First-principles data

| crystal | space group | method | mean free path of electrons at 300 K [nm] |
|---|---|---|---|
| Pt2CdZn | Pmmm | phonons alone in PBEsol, at 300 K | 34.1 |
| OsB (osmium monoboride) | P-6m2, hexagonal | phonons alone in r2SCAN, at 300 K | 13.8 |